Calculated properties

formula, symmetry, functional, remark, energy of mixing from Pb2TeSe and Pb2TeS in the Pmmm structure [meV/atom]
Pb6 S1 Se2 Te3, No. 25, GAM, doubtful: the cell and its end members may not have kept one structure, -8.949